Simulation summary

## amorphous Al2O3 with 7.2 OH per nm², MoOF4 adsorbed on a full inhibitor layer of aniline (bound by aniline + OH* → C6H6N* + H2O; 4.5 per nm²), 1.11 nm² cell
transition-state theory on optB88-vdW//r2SCAN+rVV10 results
remark: not checked against measurements; one patch of a glass that a learned potential made; the slab has a lower form; with estimated vibrations
250 °C rate constant for desorption as the intact molecule, as log10(k/s⁻¹): 12.1
400 °C rate constant for desorption as the intact molecule, as log10(k/s⁻¹): 12.9

## ZnInGaO4 (space group R3m), P on Ga's site, ordered model, charge +2, no free-carrier scattering, 1e20 defects/cm³, 300 K, relaxation-time approximation
HSE06 (partly with r2SCAN force constants) + T-matrix and Boltzmann transport results
remark: the same calculation in r2SCAN missed its lab check on dopants that give free carriers; the defect's scattering is probably a little low; the real, disordered material conducts heat much less well
frequency at which the cumulative κL reaches 50% of its total: 1.6 THz
phonon mean-free-path threshold below which 50% of heat conduction occurs: 210 nm